DFT results

Formula & Space group & Case & Functional & Remark & Result \\
\hline
Co$_{2}$Sn$_{3}$Pb & Fmm2 & under an applied pressure of 6 GPa & r2SCAN & - & atomic volume 18 Å3/atom \\
CaAl$_{2}$Ge$_{2}$ & P-3m1 & - & HSE06 & - & minimum optical phonon frequency ω$_{min}$ at the Γ point (imaginary modes negative) 87.68 1/cm \\
Cd$_{2}$HgZn$_{3}$S$_{6}$ & P3m1 & -1% (10-10) biaxial strain & Stillinger-Weber (force field) & - & atomic volume 22 Å3/atom \\
dhcp Pd & P6$_{3}$/mmc & uniaxial strain ∥ [11-20]: +1.6% & MACE-MPA-0 (machine-learned potential) & - & minimum optical phonon frequency ω$_{min}$ at the Γ point (imaginary modes negative) 53.77 1/cm \\
Mo2CuAl & P4/mmm & on the lattice of Ti2CuAl & SOGGA11 & - & density of electronic states g(E) within roughly 0.2 eV on either side of the Fermi level 0.597 states/eV per atom; average Fermi velocity 4.486 10⁵ m/s \\
Hf$_{4}$InC$_{2}$As & P-6m2 & - & LDA & - & density of electronic states g(E) within roughly 0.2 eV on either side of the Fermi level 0.405 states/eV per atom \\
LaCoAl$_{5}$ & P4/mmm & under an applied pressure of 3 GPa & PBEsol & - & atomic volume 18 Å3/atom \\
Sc$_{3}$InGaN$_{5}$ & Imm2 & - & r2SCAN+SOC & - & enthalpy of formation -1.3 eV per atom \\
Be$_{2}$HgZnS$_{4}$ & P3m1 & - & PET-OMat-S+D3(BJ) (machine-learned potential) & without LO-TO splitting & highest-frequency Γ mode without LO–TO splitting 626 1/cm \\
Ca$_{2}$CuAl$_{7}$ & P4mm & - & PET-OMAD-S (machine-learned potential) & - & Hill shear modulus 34.09 GPa; Young's modulus (Voigt–Reuss–Hill average) 86.16 GPa; elastic stiffness coefficient c$_{11}$ 94.56 GPa; elastic stiffness coefficient c$_{12}$ 39.34 GPa; elastic stiffness coefficient c$_{13}$ 41.01 GPa; elastic stiffness coefficient c$_{33}$ 118.6 GPa \\
PtPdIn & C2/m & [010], [001] shear strain component = +3.6% & PET-OMAD-S (machine-learned potential) & without LO-TO splitting & highest-frequency Γ mode without LO–TO splitting 190 1/cm \\
Mg$_{2}$ScPd$_{3}$ & P4/mmm & - & HSE06 & - & atomic volume 17 Å3/atom \\
SrMg4Sc & F-43m & +2.4% uniaxial strain along [110] & r2SCAN & without LO-TO splitting & highest-frequency Γ mode without LO–TO splitting 317 1/cm \\
3R-NbS$_{2}$ & - & +1% (0001) biaxial strain & LDA (VWN) & - & density of electronic states g(E) within roughly 0.2 eV on either side of the Fermi level 0.983 states/eV per atom; average Fermi velocity 2.208 10⁵ m/s \\
Ca2PbWO6 & C2/m & - & PBEsol & - & ⟨ε$_{∞}$⟩ 6.097; directionally averaged long-wavelength refractive index 2.469 \\
Ca$_{2}$ThS$_{4}$ & Cmmm & - & M05 & - & calculated band gap 4.5 eV \\